Simulation summary

formula  symmetry  system  theory  remark  defect formation energy [eV]
La5GaAl2  I4/mcm  neutral Al vacancy, 32-atom cell, from the pure elements  PET-OMat-S (machine-learned potential)  -  1.29
Al4 Au3 Ge1 La2  P-4m2  neutral native lanthanum interstitial (La<sub>i</sub>), vs. pure elements, 30 atoms/cell  GGA-PBEsol  -  3.39
Fr2KAgF6  Fm-3m  neutral F vacancy, 30-atom cell, from the pure elements  PET-MAD-S 1.6 (machine-learned potential)  -  1.96
In2 Mg1 Se4  P-42m  neutral copper at an interstitial site (Cu<sub>i</sub>), vs. pure elements, 28 atoms/cell  DFT-LDA  doubtful: it includes the strain energy of another functional's geometry  0.79
Al3 Au8 La3  P-1  neutral missing gold atom (VAu) (site 1 of 4), vs. pure elements, 28 atoms/cell  SOGGA  doubtful: it includes the strain energy of another functional's geometry  1.37
Ca1 Cu11 Si1  P-1  neutral hydrogen at an interstitial site (H<sub>i</sub>), vs. pure elements, 26 atoms/cell  DFT-LDA  doubtful: it includes the strain energy of another functional's geometry  -0.53
Al2 Cu1 Ni1 Ru2  P4mm  neutral missing ruthenium atom (VRu) (next to 8 Al, 1 Ni and 5 Ru), vs. pure elements, 24 atoms/cell  PET-OMat-S (machine-learned potential)  -  1.22
Mg1 O4 Sn3  -  neutral missing tin atom (VSn) (site 1 of 2) in a sheet, vs. pure elements, 32 atoms/cell  MACE-MPA-0 (machine-learned potential)  -  1.86
Ir1 Nb1 O9 W1  P3  neutral native oxygen interstitial (O<sub>i</sub>), vs. pure elements, 36 atoms/cell  r²SCAN+rVV10  doubtful: it includes the strain energy of another functional's geometry  1.05
ordered W<sub>0.5</sub>Mo<sub>1.5</sub>N  P-4m2  neutral missing nitrogen atom (VN) (next to 2 Mo and 4 W), vs. pure elements, 24 atoms/cell  r²SCAN+SOC  doubtful: it includes the strain energy of another functional's geometry  0.48
Bi1 Br1 Se1  -  neutral missing bromine atom (VBr) in a sheet, vs. pure elements, 36 atoms/cell  GGA-PBEsol  -  2.14
Zn3S2Se  I-4m2  neutral O interstitial, 30-atom cell, from the pure elements  HSE  -  0.30
ordered PbS<sub>0.25</sub>Se<sub>0.75</sub>  P2<sub>1</sub>/m  neutral missing sulfur atom (VS), vs. pure elements, 32 atoms/cell  PET-MAD-S 1.6 (machine-learned potential)  -  2.74
Al2 Ga1 N2 P1  P1  neutral missing aluminum atom (VAl) (site 2 of 4), vs. pure elements, 24 atoms/cell  BLYP  doubtful: it includes the strain energy of another functional's geometry  2.96
Co8 Cu1 Hf3  R3m  neutral missing cobalt atom (VCo) (site 4 of 4), vs. pure elements, 36 atoms/cell  r²SCAN  doubtful  1.63
Ga2 N4 Sc1 Y1  P2/m  neutral nitrogen on the scandium site (NSc), vs. pure elements, 32 atoms/cell  OFR2  doubtful: it includes the strain energy of another functional's geometry  6.76